Crystal & Space group & Case & Theory & Remark & Result & expt. \\
\hline
CoNiPt2 & Pmmm & 1 + 1 superlattice & r2SCAN meta-GGA & - & average DOS within approximately ±0.4 eV of the Fermi level 0.944 states/eV per atom; spin polarisation near the Fermi level -60.36 %; largest local spin magnetic moment μ_spin 2.156 μB & - \\
Ga2Y6CN & P4/mmm & SL with (m, n) = (1, 1) & LDA (VWN) & - & average DOS within approximately ±0.4 eV of the Fermi level 0.334 states/eV per atom & - \\
VSr2O3 & P-3m1 & - & PBEsol+DMFT & not the ground state & highest long-lived on-site d-electron moment in the paramagnetic (PM) phase 2.934 μB; largest instantaneous d-electron local moment 3.006 μB & - \\
Ta2GdLaO8 & P2 & SL with (m, n) = (1, 1) & r2SCAN meta-GGA & doubtful: it includes the strain energy of another functional's geometry & ΔHf -3.54 eV atom⁻¹ & - \\
Ba2PtCuBi2 & P-6m2 & - & DFT (PBEsol) & - & ΔHf -0.65 eV atom⁻¹ & - \\
PtPdFeMg & Pmmm & SL with (m, n) = (1, 1) & PET-OMat-S (machine-learned potential) & - & Voigt–Reuss–Hill shear modulus 56.96 GPa; E_VRH 150.5 GPa; Poisson's ratio νH in the Hill approximation 0.321; longitudinal wave velocity of the polycrystalline aggregate 4.524 km s⁻¹; polycrystalline transverse sound velocity 2.323 km s⁻¹; Debye temperature (elastic) 314.0 K & - \\
NiMnN & P2_12_12 & SL with (m, n) = (2, 2) & DFT (PBEsol) & - & D_calc 7.651 g/cm^3; mean distance to the closest neighbouring atom 1.875 Å; cell parameter a 4.294 Å; cell length b 4.677 Å; c lattice constant 5.517 Å; mean Mn–neighbor distance (3 nearest neighbors) 1.883 Å & - \\
Hf6Ge2N & P-31m & - & DFT (PBEsol) & - & volume per atom 19.1 Å³/atom & - \\
Cu2ScLuSi2 & P-3m1 & SL with (m, n) = (1, 1) & DFT-LDA & - & average DOS within approximately ±0.4 eV of the Fermi level 0.452 states/eV per atom & - \\
cubic perovskite PbBaO3 & - & - & r2SCAN meta-GGA & - & D_calc 8.243 g/cm^3; mean distance to the closest neighbouring atom 2.324 Å; cell parameter a 4.292 Å; mean Pb–neighbor distance (6 nearest neighbors) 2.146 Å & density 8.3 g/cm³ (perovskite), a = 4.262 Å (cubic perovskite) \\
B19 TiAu & Pmma & - & SevenNet-l3i5 (machine-learned potential) & - & bulk elastic modulus 138 GPa & - \\
CuInSeS & Pmm2 & 3 + 3 superlattice & HSE06 hybrid DFT & - & volume per atom 23.1 Å³/atom & - \\
chalcopyrite CuBS2 & - & - & DFT (PBEsol) & - & volume per atom 13.8 Å³/atom & - \\
AuAgTi6 & Pm-3 & SL with (m, n) = (1, 1) & HSE12 & - & average DOS within approximately ±0.4 eV of the Fermi level 0.582 states/eV per atom & - \\
BiAl2Rb2AsH2 & Pm & SL with (m, n) = (3, 3) & r2SCAN meta-GGA & - & ΔHf -0.45 eV atom⁻¹ & - \\
La3YO & Pm-3m & - & SevenNet-l3i5 (machine-learned potential) & - & volume per atom 28.2 Å³/atom & - \\
AuTi2 & I4/mmm & - & r2SCAN meta-GGA & - & volume per atom 17.0 Å³/atom & - \\
ScLuSe4 & P4/nmm & SL with (m, n) = (4, 4) & PET-OMat-S (machine-learned potential) & - & volume per atom 21.3 Å³/atom & - \\
GaZnTi4N2 & P-3m1 & SL with (m, n) = (2, 2) & SOGGA & - & volume per atom 12.6 Å³/atom & - \\
rock-salt VN & Fm-3m & - & r2SCAN meta-GGA & - & ΔHf -1.18 eV atom⁻¹ & formation enthalpy -217.2 kJ/mol (298 K) \\
Ag2AsPSe2 & Pmn2_1 & SL with (m, n) = (2, 2) & r2SCAN meta-GGA & - & calculated VBM–CBM gap 0.00 eV & - \\
ZnAuCa & Pnma & - & HSE06 hybrid DFT & - & ΔHf -0.60 eV atom⁻¹ & - \\
Ni4PdCoFe2 & P4/mmm & SL with (m, n) = (1, 1) & MACE-MPA-0 (machine-learned potential) & - & volume per atom 11.9 Å³/atom & - \\
Pt5In & Cmmm & - & SevenNet-0 (machine-learned potential) & - & volume per atom 16.4 Å³/atom & - \\